Simulation summary

A surface Ni atom (bonded to H and 4 Si, and to Si of the adsorbate; 0.3 Å above the adsorbate-free surface's top heavy atom) beside intact adsorbed SiH(NMe2)3 on NiSi(010) (clean surface, Pnma indexing, b = shortest axis) (surface coverage 0.89 nm⁻²) was studied in RPBE ΔSCF on r2SCAN+rVV10 geometries (remark: its lab check passed, but had no case like this; the thin slab distorts; the surface is metastable, as it has a lower form; its calibration, in a metal, may not carry over; at best metastable, as a reacted form is lower), where its core-level Ni 2p3/2 binding energy (from the Fermi level, calibrated to one measured line) equals 853.74 eV.